Calculated properties

gas-phase ion-pair formation e⁻ + TeMe(SiH3) → TeMe⁻ + SiH3⁺ + e⁻ by CCSD(T)//ωB97X-D3(BJ) (remark: not checked against measurements) -> 0 K thermochemical threshold energy 8.99 eV
diamond cubic Si in Fd-3m, Ge on Si's site next to interstitial Si, charge -1, spin 1/2, about Cs symmetry, nucleus: Ge with 4 Si at 2.34 to 2.53 Å, part of the defect and with the most spin by hybrid DFT (HSE06) (remark: probably depends on the cell's size; sensitive to the k-mesh; the isotropic part lacks core polarization) -> isotropic hyperfine coupling A$_{iso}$ of the ⁷³Ge nucleus 0.46 MHz, ⁷³Ge dipolar hyperfine constant T (A∥ = a$_{iso}$ + 2T) -7.25 MHz
the reaction CH2* → CH* + H* on Co/Si-terminated CoSi(100) by r2SCAN+rVV10//rev-vdW-DF2 (remark: not checked against measurements; the slab's lower magnetic state isn't used) -> Δ$_r$E for separately adsorbed species 0.07 eV
amorphous InGaZnO$_4$ generated with a cooling rate of 3 K/ps, In atom (bonded to 6 O at 2.10 to 2.26 Å), defect-free quenched configuration #7 by LAK on r2SCAN geometries (remark: such values missed their lab check, which had only other elements; a learned potential made the glass) -> indium-115 quadrupolar coupling C_Q 187 MHz
monoclinic HfO2 in P21/c, Be on Hf's site, net spin 1 μB at charge -1 and 0 μB at charge -2 by hybrid DFT (HSE06) (remark: it has rearranged away from the named sites; one charge is never the lowest (negative U); the host also self-traps holes; such energies were too low in their lab check) -> vertical valence-band-to-defect transition energy, initial charge -1 2.47 eV
C at the (11-24)[1-100] symmetric tilt grain boundary in hcp Ru, interstitial, 1.55 solute atoms per nm² by LAK + Landauer transport (remark: the same calculation in r2SCAN missed its lab check on pure metals' clean boundaries; may not be converged) -> impurity-induced excess boundary resistance (resistance × area) -0.094 fΩ m², ASR (area-specific resistance) 0.655 fΩ m², mean electron reflectance 53.7 %, Landauer conductance divided by cross-sectional area 0.8190 ×10¹⁵ S/m²
RhCl(CO)* on CO-precovered Rh(211), 5.6 CO nm⁻², simulation cell of 1.07 nm² in the surface plane by RPBE//rev-vdW-DF2 (remark: the same calculation in rev-vdW-DF2 missed its lab check on clean surfaces; an adsorbed state may be short-lived) -> formation energy with Rh(s), CH$_4$(g), H$_2$O(g), HCl(g) and H$_2$(g) as reference species 1.66 eV, adsorption energy relative to that on the clean surface (positive = destabilized) 1.23 eV
amorphous In-Ga-Zn oxide (In:Ga:Zn = 1:1:2), 90 O atoms, defect-free, quenched sample 4 by LAK on r2SCAN geometries (remark: such values missed their lab check; a learned potential made the glass) -> mean abs(C_Q) of O-17 over all sites 3.30 MHz, site-averaged magnitude of the ¹⁷O NMR quadrupolar coupling C_Q (37 sites with 3 metal atoms in the first coordination shell) 4.20 MHz, site-averaged magnitude of the ¹⁷O NMR quadrupolar coupling C_Q (53 sites with 4 metal atoms in the first coordination shell) 2.67 MHz